DFT results

Crystal	Space group	System	Theory	Remark	E_vac − EF [eV]
HfTiSi	P-62m	(10-10) surface, 6.0 Å film	rev-vdW-DF2	-	4.01
α-Sr2CrO4	I4/mmm	(001) surface, 12.6 Å film	LDA	-	2.74
TaCu	-	(101)-oriented film, slab thickness ca. 10 Å, Miller indices {221} in the underlying cubic lattice, Ni substitution at the outermost Cu positions	HSE06	-	4.47
ScO	R-3m	(11-20) surface, 4.9 Å film	N12	-	2.68
PtPdTe4	-	(110) film, about 12 Å thick (on the ordered crystal's own axes)	PBEsol	-	4.78
Zr3GaO	Cmcm	(100) surface, 3.5 Å film	r2SCAN	-	3.50
Au₂Ag₃	-	(0001)-oriented film, slab thickness ca. 12 Å, Miller indices {111} in the underlying cubic lattice, Cu substitution at the outermost Ag positions	LDA+SOC	doubtful	4.84
SrTl3	Pm-3m	(111) surface, 16.9 Å film	vdW-DF3-opt1	doubtful: the cells may differ in a second way, such as a distortion that only some of them made, so their differences needn't come from the stated change	3.36
ZrTiSn	-	(001)-oriented film, with a thickness of about 8 Å, orientation given in the ordered crystal's own axes	PBEsol+SOC	-	3.58
ZrTaC₂(101) slab	P4/nmm, #129	9.1 Å thin film	LDA	-	3.72
Ag5Cu2	R-3m	(11-20) surface, 5.6 Å film	AM05	-	4.01
ordered InP₀.₈As₀.₂(100) slab	I4̄, #82	4.7 Å thin film	HLE16	-	5.09